{"compound": "Mn2Pt4Cu3", "space_group": "C2/m", "method": "DFT (r2SCAN)", "remark": "metallic, and in good metals electrons carry most of the heat", "B/G ratio": 2.66, "P-wave velocity VP [km/s]": 4.44, "transverse sound velocity [km/s]": 2.22, "Debye sound velocity vD [km/s]": 2.49, "Debye characteristic temperature [K]": 309, "minimum lattice thermal conductivity [W/mK]": 0.86}
{"compound": "Pd6PtAg2", "space_group": "C2/m", "method": "DFT (r2SCAN)", "remark": "metallic, and in good metals electrons carry most of the heat", "B/G ratio": 3.51, "P-wave velocity VP [km/s]": 4.27, "transverse sound velocity [km/s]": 1.94, "Debye sound velocity vD [km/s]": 2.19, "Debye characteristic temperature [K]": 261, "minimum lattice thermal conductivity [W/mK]": 0.73}
{"compound": "Rb3Cu8S6", "space_group": "C2/m", "method": "DFT (r2SCAN)", "remark": "metallic, and in good metals electrons carry most of the heat", "B/G ratio": 2.35, "P-wave velocity VP [km/s]": 3.78, "transverse sound velocity [km/s]": 1.97, "Debye sound velocity vD [km/s]": 2.21, "Debye characteristic temperature [K]": 245, "minimum lattice thermal conductivity [W/mK]": 0.60}
{"compound": "La3Zn4Ga4", "space_group": "Immm", "method": "DFT (r2SCAN)", "remark": "metallic, and in good metals electrons carry most of the heat", "B/G ratio": 1.68, "P-wave velocity VP [km/s]": 4.43, "transverse sound velocity [km/s]": 2.55, "Debye sound velocity vD [km/s]": 2.84, "Debye characteristic temperature [K]": 302, "minimum lattice thermal conductivity [W/mK]": 0.68}
{"compound": "YMg11Al", "space_group": "C2/m", "method": "DFT (r2SCAN)", "remark": "metallic, and in good metals electrons carry most of the heat", "B/G ratio": 1.32, "P-wave velocity VP [km/s]": 6.43, "transverse sound velocity [km/s]": 3.95, "Debye sound velocity vD [km/s]": 4.36, "Debye characteristic temperature [K]": 458, "minimum lattice thermal conductivity [W/mK]": 0.99}
{"compound": "Y4MgAl3", "space_group": "P4/mmm", "method": "DFT (r2SCAN)", "remark": "metallic, and in good metals electrons carry most of the heat", "B/G ratio": 1.52, "P-wave velocity VP [km/s]": 5.38, "transverse sound velocity [km/s]": 3.18, "Debye sound velocity vD [km/s]": 3.52, "Debye characteristic temperature [K]": 363, "minimum lattice thermal conductivity [W/mK]": 0.78}
{"compound": "ZrZnIn", "space_group": "Cmmm", "method": "DFT (r2SCAN)", "remark": "metallic, and in good metals electrons carry most of the heat", "B/G ratio": 1.62, "P-wave velocity VP [km/s]": 4.85, "transverse sound velocity [km/s]": 2.82, "Debye sound velocity vD [km/s]": 3.13, "Debye characteristic temperature [K]": 346, "minimum lattice thermal conductivity [W/mK]": 0.80}
{"compound": "V2Co9Al", "space_group": "P4/mmm", "method": "DFT (r2SCAN)", "remark": "metallic, and in good metals electrons carry most of the heat", "B/G ratio": 2.42, "P-wave velocity VP [km/s]": 6.08, "transverse sound velocity [km/s]": 3.14, "Debye sound velocity vD [km/s]": 3.51, "Debye characteristic temperature [K]": 470, "minimum lattice thermal conductivity [W/mK]": 1.4}
{"compound": "PtAuAl2", "space_group": "P4mm", "method": "DFT (r2SCAN)", "remark": "metallic, and in good metals electrons carry most of the heat", "B/G ratio": 2.52, "P-wave velocity VP [km/s]": 4.39, "transverse sound velocity [km/s]": 2.23, "Debye sound velocity vD [km/s]": 2.50, "Debye characteristic temperature [K]": 297, "minimum lattice thermal conductivity [W/mK]": 0.78}
{"compound": "Hf2Pt3Au3", "space_group": "R32", "method": "DFT (r2SCAN)", "remark": "metallic, and in good metals electrons carry most of the heat", "B/G ratio": 3.82, "P-wave velocity VP [km/s]": 3.84, "transverse sound velocity [km/s]": 1.69, "Debye sound velocity vD [km/s]": 1.91, "Debye characteristic temperature [K]": 219, "minimum lattice thermal conductivity [W/mK]": 0.60}
{"compound": "Ni7Ga3", "space_group": "C2/m", "method": "DFT (r2SCAN)", "remark": "metallic, and in good metals electrons carry most of the heat", "B/G ratio": 2.49, "P-wave velocity VP [km/s]": 5.74, "transverse sound velocity [km/s]": 2.93, "Debye sound velocity vD [km/s]": 3.28, "Debye characteristic temperature [K]": 437, "minimum lattice thermal conductivity [W/mK]": 1.3}
{"compound": "TaNbCSe2", "space_group": "P3m1", "method": "r²SCAN+rVV10", "remark": "metallic, and in good metals electrons carry most of the heat", "B/G ratio": 1.47, "P-wave velocity VP [km/s]": 4.00, "transverse sound velocity [km/s]": 2.39, "Debye sound velocity vD [km/s]": 2.65, "Debye characteristic temperature [K]": 304, "minimum lattice thermal conductivity [W/mK]": 0.73}